CH3OH adsorbed on the TiSi2 (131) facet terminated by silicon and titanium (C54 structure, a axis shortest, c axis longest) by rev-vdW-DF2 -> shortest O–Ti bond length between adsorbate and surface 2.12 Å, adsorbate C–H bond length 1.10 Å, adsorbate C–O bond length 1.45 Å, adsorbate O–H bond length 0.98 Å